Simulation summary

When the [Hf(H3SiO4)(OH)2(H2O)3]⁺ cation in water (octahedral, singlet, ligand bound by 1 O, protonated at O ×3; ligand, in any protonation state: silicate) is calculated with B3LYP-D4/C-PCM with 12 explicit outer waters, the mean bond length from Hf to the ligand's O is 2.009 Å, the mean bond length from Hf to hydroxide is 2.014 Å, the mean bond length from Hf to water is 2.255 Å, the number of hydrogen bonds donated to the outer waters is 9 and the number of hydrogen bonds accepted from the outer waters is 5.